electron-impact cracking of RuClBr gas to RuBr⁺ + Cl + 2e⁻; ωB97M-V//ωB97X-D3(BJ) (remark: not checked against measurements); thermochemical threshold at 0 K 11.96 eV
gas-phase dissociative attachment (e + SnCl3(OCH2CF3) → OCH2CF3 + SnCl3⁻); PBE0-D3(BJ)//ωB97X-D3(BJ) (remark: not checked against measurements); thermochemical threshold at 0 K -1.07 eV
formation of the SiClBr⁺/Cl⁻ ion pair in electron collisions with free SiCl2Br molecules; r2SCAN-D4//ωB97X-D3(BJ) (remark: not checked against measurements); thermochemical threshold at 0 K 8.72 eV
gas-phase dissociative ionization e⁻ + Ni(dmamp)2 → Ni(dmamp) + dmamp⁺ (rearranged) + 2 e⁻, dmamp: 1-dimethylamino-2-methyl-2-propoxo; ωB97M-V//ωB97X-D3(BJ) (remark: not checked against measurements); thermochemical threshold at 0 K 9.19 eV
loss of Br⁻ from WBr3 on gas-phase electron attachment to leave neutral WBr2; r2SCAN-D4//ωB97X-D3(BJ) (remark: not checked against measurements); thermochemical threshold at 0 K 0.57 eV
the gas-phase dissociative ionization e⁻ + CrBr4 → CrBr3 + Br⁺ + 2 e⁻; B2GP-PLYP-D3(BJ)//ωB97X-D3(BJ) (remark: not checked against measurements; spin-contaminated); thermochemical threshold at 0 K 14.02 eV
gas-phase dissociative electron attachment e⁻ + Ga(CH2tBu)Cl2 → GaCl2 + CH2tBu⁻; B2GP-PLYP-D3(BJ)//ωB97X-D3(BJ) (remark: not checked against measurements); thermochemical threshold at 0 K 3.13 eV
the gas-phase dissociative electron attachment e⁻ + La(NH2)3 → La(NH2)2⁻ + NH2; r2SCAN-D4//ωB97X-D3(BJ) (remark: not checked against measurements); thermochemical threshold at 0 K 3.38 eV
gas-phase dissociative ionization e⁻ + SnH3(iPr) → SnH2(iPr) + H⁺ + 2 e⁻; B2GP-PLYP-D3(BJ)//ωB97X-D3(BJ) (remark: not checked against measurements); thermochemical threshold at 0 K 16.71 eV
gas-phase dissociative electron attachment e⁻ + GaHMe → GaH⁻ + CH3; r2SCAN-D4//ωB97X-D3(BJ) (remark: not checked against measurements); thermochemical threshold at 0 K 1.21 eV
gas-phase dissociative electron attachment e⁻ + IrCp(chd) → Ir(chd) + Cp⁻, chd: 1,3-cyclohexadiene; r2SCAN-D4//ωB97X-D3(BJ) (remark: not checked against measurements); thermochemical threshold at 0 K 3.52 eV
gas-phase dissociative electron attachment e⁻ + Sb(OEt) → Sb + OEt⁻; PBE0-D3(BJ)//ωB97X-D3(BJ) (remark: not checked against measurements); thermochemical threshold at 0 K 0.91 eV
loss of Cl⁻ from TaCl5(C2H4) on gas-phase electron attachment to leave neutral TaCl4(C2H4); B2GP-PLYP-D3(BJ)//ωB97X-D3(BJ) (remark: not checked against measurements); thermochemical threshold at 0 K 0.05 eV
gas-phase dissociative ionization e⁻ + TeCl(NHMe) → Te(NHMe)⁺ + Cl + 2 e⁻; r2SCAN-D4//ωB97X-D3(BJ) (remark: not checked against measurements; a ground state's spin is unsure); thermochemical threshold at 0 K 10.50 eV
gas-phase dissociative ionization e⁻ + NiH(acac) → Ni(acac)⁺ + H + 2 e⁻, acac: acetylacetonato; PBE0-D3(BJ)//ωB97X-D3(BJ) (remark: not checked against measurements); thermochemical threshold at 0 K 9.47 eV
electron-induced cleavage of a free GeO(OH) molecule into neutral GeO, the OH⁺ fragment ion and 2 outgoing electrons; r2SCAN-D4//ωB97X-D3(BJ) (remark: not checked against measurements); thermochemical threshold at 0 K 14.81 eV
the gas-phase ion-pair formation e⁻ + TaHCl → TaCl⁺ + H⁻ + e⁻; B2GP-PLYP-D3(BJ)//ωB97X-D3(BJ) (remark: not checked against measurements; a ground state's spin is unsure); thermochemical threshold at 0 K 9.74 eV
the gas-phase dissociative electron attachment e⁻ + Te(NMe2) → Te + NMe2⁻; PBE0-D3(BJ)//ωB97X-D3(BJ) (remark: not checked against measurements); thermochemical threshold at 0 K 1.49 eV
the gas-phase dissociative electron attachment e⁻ + MoOCl2 → MoOCl⁻ + Cl; PBE0-D3(BJ)//ωB97X-D3(BJ) (remark: not checked against measurements; a ground state's spin is unsure); thermochemical threshold at 0 K 3.08 eV
gas-phase dissociative ionization e⁻ + ZnMe(CH2Ph) → Zn(CH2Ph) + CH3⁺ + 2 e⁻; r2SCAN-D4//ωB97X-D3(BJ) (remark: not checked against measurements); thermochemical threshold at 0 K 12.96 eV
gas-phase dissociative ionization e⁻ + GeMe3(Me-amd) → GeMe2(Me-amd) + CH3⁺ + 2 e⁻, Me-amd: N,N'-dimethylacetamidinato; r2SCAN-D4//ωB97X-D3(BJ) (remark: not checked against measurements); thermochemical threshold at 0 K 13.25 eV
the gas-phase ion-pair formation e⁻ + IrO2I → IrO2⁻ + I⁺ + e⁻; ωB97M-V//ωB97X-D3(BJ) (remark: not checked against measurements; includes a large, rough spin-orbit shift); thermochemical threshold at 0 K 9.16 eV
electron-induced loss of a singly charged hydrogen cation from gas-phase CH3CHF leaving neutral C2H3F and 2 free electrons, parent molecule: 1-fluoroethyl radical; CCSD(T)//ωB97X-D3(BJ) (remark: not checked against measurements); thermochemical threshold at 0 K 15.10 eV
dissociative electron capture by gaseous ZrH2Cl to give ZrHCl⁻ and atomic hydrogen; CCSD(T)//ωB97X-D3(BJ) (remark: not checked against measurements; a structure keeps a stray imaginary mode); thermochemical threshold at 0 K 1.95 eV
gas-phase dissociative electron attachment e⁻ + ZrCp2Me → ZrCp2⁻ + CH3; PBE0-D3(BJ)//ωB97X-D3(BJ) (remark: not checked against measurements); thermochemical threshold at 0 K 2.35 eV
gas-phase ion-pair formation e⁻ + Ga(allyl)Me2 → GaMe2⁺ + allyl⁻ + e⁻; PBE0-D3(BJ)//ωB97X-D3(BJ) (remark: not checked against measurements); thermochemical threshold at 0 K 7.95 eV
gas-phase dissociative ionization e⁻ + BuPO3H2 → CH3CH2CH2CH2PO2OH + H⁺ + 2 e⁻, parent molecule: butylphosphonic acid; B2GP-PLYP-D3(BJ)//ωB97X-D3(BJ) (remark: not checked against measurements); thermochemical threshold at 0 K 18.36 eV
gas-phase dissociative ionization e⁻ + MeCpH → C6H7 (SMILES [CH2]C1=CC=CC1) + H⁺ + 2 e⁻, parent molecule: 1-methylcyclopentadiene; ωB97M-V//ωB97X-D3(BJ); thermochemical threshold at 0 K 16.92 eV
gas-phase dissociative ionization e⁻ + RhH(chd) → Rh(chd) + H⁺ + 2 e⁻, chd: 1,3-cyclohexadiene; ωB97M-V//ωB97X-D3(BJ) (remark: not checked against measurements); thermochemical threshold at 0 K 16.40 eV
loss of H⁻ from MoH2F4 on gas-phase electron attachment to leave neutral MoHF4; ωB97M-V//ωB97X-D3(BJ) (remark: not checked against measurements); thermochemical threshold at 0 K 0.73 eV
the gas-phase dissociative electron attachment e⁻ + AlH(OMe) → AlH + OCH3⁻; ωB97M-V//ωB97X-D3(BJ) (remark: not checked against measurements); thermochemical threshold at 0 K 1.77 eV
electron-induced loss of a singly charged chlorine cation from gas-phase NH2Cl leaving neutral NH2 and 2 free electrons; ωB97M-V//ωB97X-D3(BJ) (remark: not checked against measurements); thermochemical threshold at 0 K 15.60 eV